Calculated properties

1. SiH2(NHtBu)2 adsorbed on Ru(0001), with a quarter layer of O in hcp hollows (2×2), coverage 0.57 per nm², reacted: split into SiC8H20N2 (on O and Ru) and 2 × H (on Ru), 2 Si-H bonds opened: rev-vdW-DF2 (remark: not checked against measurements; other products may be lower) reactive adsorption energy from the gas (negative if exothermic) -3.09 eV
2. α-quartz SiO₂(0001) at a coverage of 9.7 F nm⁻², etch step (*O)2SiF2 + HF(g) + HF(g) → (*O)SiF3 + *OH + HF(g) (HF breaking the Si-O back bond, with a second HF as the proton's relay), 1.44 nm² supercell: rev-vdW-DF2//r2SCAN+rVV10 (remark: not checked against measurements; a better way to the gas may need less) desorption energy of the gaseous product 0.26 eV
3. perovskite (CaTiO₃)_8 cell with La occupying 2 of the Ca positions and 1 more left vacant, lowest arrangement found, stress-free, space group Pmm2, pseudocubic axes a ≤ b ≤ c, single domain at 0 K and fixed strain: DFT (LDA) (remark: the same calculation in r2SCAN+rVV10 missed its lab check; the perovskite cell's tilts and polarity may come from its cation order; the cell is polar, so this may be a frozen ferroelectric's response; r2SCAN+rVV10 overestimates undoped CaTiO3's permittivity) permittivity between fields of ±1 MV/cm (along a) 117, polarization induced by 1 MV/cm (along a) 10.26 μC/cm², energy density stored at 1 MV/cm (along a) 4.73 J/cm³
4. gas-phase dissociative ionization e⁻ + MoCpH(CO)3 → MoCp(CO)3 + H⁺ + 2 e⁻: ωB97M-V//ωB97X-D3(BJ) (remark: not checked against measurements) thermochemical threshold energy at 0 K 16.30 eV
5. reaction Sn(NH₂)₃(g) + e⁻ → Sn(NH₂)₂⁺(g) + NH₂⁻(g) + e⁻: r2SCAN-D4//ωB97X-D3(BJ) (remark: not checked against measurements) thermochemical threshold energy at 0 K 9.05 eV
6. gallium arsenide in F4̄3m, Al_Ga at the (111) CTB, ortho-twin, in the 0 charge state: r2SCAN (VASP) (remark: not checked against measurements; no larger than its uncertainty) change in the fault energy per 1% of sites (of the Ga sites, estimated for a dilute random solution) -0.1 mJ/m²
7. clean Si(100)-p(2×2) (buckled dimers) + 0.8 HF/nm², recoil ejection of H from the surface, outward normal impulse on the hydrogen atom, bound to 1 surface silicon atom and recessed 0.07 Å from the highest atom, 1.18 nm² simulation cell at 0 K: DFT (r2SCAN) (remark: on a coarse k-mesh that may miss the band edges) calculated band gap of the slab (before the kick) 0.64 eV
8. a-In–Ga–Zn–O with cation ratio In:Ga:Zn = 4:1:1, O atom (bonded to 2 In, 1 Ga and 1 Zn; 2.53 Å from the defect) at an O vacancy holding one H (charge +1; as H on metal; the missing O was bonded to 3 In and 1 Ga; nearest metals In at 2.2 Å, In at 2.2 Å, In at 2.3 Å, Ga at 2.4 Å and In at 3.1 Å): DFT (r2SCAN) (remark: not checked against measurements; a learned potential made the glass; without the cell's charged background, about 0.2 eV higher per unit of positive charge; with the core hole its sign may differ) initial-state O 1s binding-energy shift (relative to its element's mean in the defect-free film) 0.10 eV, initial-state O 1s binding-energy shift (relative to the same atom without the defect) 0.28 eV
9. gas-phase reaction Si(CH3)3(OC(CF3)(CHC(CF3)(O))) → Si(CH3)3(OC(CF3)(CHCO)) + CF3: a collision-limit estimate on PBE0-D3(BJ) with Lindemann falloff (remark: not checked against measurements) log10 of an upper bound on the rate constant in s⁻¹ (300 °C, in 100 Pa of N2) -8.6
10. the reaction Zr(N(CH3)2)2* → Zr(CH3NCH2)(N(CH3)2)* + H* on Si-terminated ZrSi2(021) (axes c < a < b): optB88-vdW//rev-vdW-DF2 (remark: the same calculation in rev-vdW-DF2 missed its lab check; the barrier may be too low, as DFT didn't follow the whole path) activation barrier from the adsorbed reactant 1.04 eV
11. α-Al2O3 in R-3c, Fe on Al's site, net spin 4 μB at charge -1 and 3 μB at charge -2: DFT (r2SCAN) mass-weighted displacement ΔQ between the charge states (-1/-2) 1.54 amu^½ Å, largest displacement of an atom between the charge states (-1/-2) 0.14 Å
12. polar orthorhombic (Pca21) HfO₂ with Sr on 3.12% of the cation sites and compensating vacancies on 1.56% of the O sites, ε = -1% (biaxial), (111) film, Hf₃₁SrO₆₃ SQS supercell, uniform P reversal, oxygen moving across the cation planes via a Pbcm structure: r2SCAN+rVV10 (remark: this method missed its lab check; real films switch at far lower fields) intrinsic coercive field from the path's steepest slope (forward) 18.9 MV/cm, intrinsic coercive field from the path's steepest slope (backward) 20.0 MV/cm
13. Ge(001)-2×1 surface without adsorbates, band of the umbrella of SiH3 bonded to Si (one mode per cell) at the reacting site after the step Si2H6(g) → Si2H5* + H* (at neighbouring atoms of two dimers in one row (bare Ge and bare Ge)), 2.6 nm² supercell: DFT-PBEsol (remark: the product may have lower forms) harmonic wavenumber 794 cm-1
14. the aqueous cleavage of the Si-N bond of SiF3-N(SiH3)2 (a cluster model of silicon nitride) by water (helped by HF), 3 further explicit waters, etchant at 1 mol/L, associative path: ωB97M-V/SMD//B3LYP-D4 (remark: this method missed its lab check; in ωB97M-V/SMD it lies below a neighboring minimum, so is no barrier from that side) Gibbs energy of the fourth transition state relative to the separated reactants (H transfer, 25 °C) -24.7 kJ/mol
15. V_O–F complex near the a-HfO₂/a-In₃GaZn₂O₈ interface, at a depth of 2.0 Å in amorphous HfO₂ from interface 1: HISS (remark: one site in one model; shallow levels aren't counted) stable charge across the gap of amorphous In3GaZn2O8 1 e
16. third transition state in the aqueous cleavage of the Ge-O bond of GeF3-OGe(OH)3 (a cluster model of GeO2) by HF with H3O⁺, 3 further explicit waters, etchant at 1 mol/L, its parts already together, associative path; at this point: H transfer: B3LYP-D4/C-PCM Ge-O distance (bond to the leaving group) 1.931 Å, magnitude of the imaginary frequency 350 cm-1